First-principles data

crystal, symmetry, system, functional, remark, result
VW₂GeSi₅, #42, "(100) surface plane, 4.5 Å thick film", hybrid DFT (HSE06), -, calculated electronic band gap 0.00 eV
SrPdAgAs2, P4/nmm, "(100) surface, 4.4 Å film", hybrid DFT (HSE06), -, calculated electronic band gap 0.00 eV
W₅Mo₄, -, "thin film exposing the (100) face, t ≈ 9 Å, outermost W atoms replaced with Ta", HSEsol+SOC, -, work function Φ 4.16 eV
ordered Hf₀.₅Zr₀.₂₅Ti₀.₂₅N, #123, "C_{N} center (next to 4 Hf and 2 Zr), site fraction 1/16", hybrid DFT (HSE06), -, energy of substitution 1.29 eV
Sc8P3S4O, R-3m, "I substituting for S (site 1 of 2), 1 in 8", r²SCAN+SOC, -, D(E) averaged from about 0.4 eV below to about 0.4 eV above EF 0.426 states/eV per atom
IrCo6Ni5, Cmmm, "Ru substituting for Co (next to 4 Co, 2 Ir and 6 Ni), 1 in 18", DFT (r2SCAN), -, cell parameter a 3.602 Å; lattice parameter b 10.24 Å; lattice parameter c 7.268 Å; mean dopant–neighbour distance over the 12 closest atoms 2.551 Å; volume change per atom 1.088 %
CsGaBiH, #156, "(112̄0) surface plane, 11.3 Å thick film", AM05, -, electron affinity 2.09 eV
AgAuInAlTe₄, #5, -, r²SCAN+D3(BJ), -, V/N 31.4 Å^3/atom
Zr2Sn, Pnma, "(100) surface, 11.8 Å film", DFT (r2SCAN), -, work function Φ 3.60 eV
Ca2PdCuP2, P-6m2, "Zr substituting for Ca, 1 in 18", DFT (LDA), doubtful, D(E) averaged from about 0.4 eV below to about 0.4 eV above EF 0.292 states/eV per atom
HfW3C4, P-1, -, DFT (r2SCAN), -, cell parameter a 3.112 Å; lattice parameter b 5.398 Å; lattice parameter c 5.473 Å
Ti2Sn3Se10, P-1, "Bi substituting for Se (site 2 of 5), 1 in 20", MS-PBEl, doubtful: it includes the strain energy of another functional's geometry, energy of substitution 0.27 eV
HfZrMn₃Ge₄, #42, -, DFT (PBEsol), -, D(E) averaged from about 0.4 eV below to about 0.4 eV above EF 0.516 states/eV per atom; DOS spin polarization near EF 11.93 %; highest spin magnetic moment among all atomic sites 2.041 Bohr magnetons; formation energy referenced to the Fmmm phases of Hf₂Mn₃Ge₄ and Zr₂Mn₃Ge₄ -0.029 meV per atom
Nb2VWC3, R3m, "neutral Nb-on-W antisite, 28-atom cell", DFT (r2SCAN), -, D(E) averaged from about 0.4 eV below to about 0.4 eV above EF 0.372 states/eV per atom
Cs3CdBr5, I4/mcm, "neutral Cs vacancy (10-fold site), 36-atom cell", DFT (PBEsol), -, calculated widest band gap in the vicinity of the Fermi level 3.434 eV; calculated highest occupied to lowest unoccupied eigenvalue gap 0.000 eV
La₃BiSe₂, #164, -, hybrid DFT (HSE06), -, D(E) averaged from about 0.4 eV below to about 0.4 eV above EF 0.402 states/eV per atom